formula & space group & case & theory & D(E) averaged from about 0.2 eV below to about 0.2 eV above E$_F$ [states/eV per atom] \\
\hline
rhombohedral Zr$_4$CN$_3$ & R-3m & +1.2% biaxial strain in the (0001) plane & PW91 & 0.299 \\
orthorhombic AuCuNiSn & Pmn2$_1$ & - & rev-vdW-DF2 & 0.443 \\